compound  symmetry  method  result  measured
TiAl  Pmma  DFT-r2SCAN  elastic shear modulus 47.6 GPa; Young's modulus E 125 GPa; negative ratio of transverse to axial strain 0.32; mass density 3.84 g cm⁻³; B 115 GPa; universal anisotropic index 4.4  TiAl (L1_0 (gamma), P4/mmm): Young's modulus = 176.9 GPa (polycrystal, 298 K, single-phase, composition off-stoichiometric, as extruded, tensile test); TiAl (γ, P4/mmm): shear modulus = 70.1 GPa, Poisson's ratio = 0.238, bulk modulus = 111 GPa; TiAl (γ, tetragonal, P4/mmm): density = 3.84 g/cm³
ZrAgAuZn  F-43m  DFT-r2SCAN  color coordinate L* 75; CIELAB red-green coordinate a* -1; colour coordinate b* -2; colour coordinate C* (CIELAB) 2  -
In₄Zn₃Ba₂Ge  P-4m2, No. 115  DFT-r2SCAN  mean atomic volume 25.8 Å3/atom  -
W₂NiMgO₈  P1, No. 1  r2SCAN+U  shortest W–O bond length 1.74 Å; shortest Mg–O bond length 1.99 Å; shortest Ni–O bond length 2.01 Å  -
Ga₃Sm₅  P4/ncc, No. 130  DFT-r2SCAN  elastic shear modulus 26.4 GPa; Young's modulus E 68.2 GPa; negative ratio of transverse to axial strain 0.29; mass density 7.35 g cm⁻³; B 54.0 GPa; universal anisotropic index 0.60  -
GaBa₂N  Pnma, No. 62  r2SCAN+rVV10  ΔEf -0.64 eV per atom  -
U₂CeK₃O₉  P3m1, No. 156  DFT-HSE06  maximum magnitude of the atomic-sphere moment μ(U) 0.87 Bohr magnetons  -
Np₃SrBa₂N₈  R3m, No. 160  r2SCAN shifted to the HSE06 gap  ordinary refractive index at 589 nm 3.40; RI at 589 nm (along c) 2.60  -